Calculations on an O atom (bonded to 1 Ga and 3 Zn; to 1 Ga and 2 Zn without the defect; 2.98 Å from the defect) at an O vacancy (charge 0; the missing O was bonded to 2 In and 1 Zn; nearest metals Zn at 1.7 Å, In at 1.8 Å, In at 2.2 Å, Zn at 2.7 Å and Zn at 3.1 Å) in amorphous-phase InGaZnO4 with r²SCAN (remark: such values missed their lab check; a learned potential made the glass) yield a ¹⁷O QCC (C_Q) of 3.41 MHz and a ηQ of 0.56.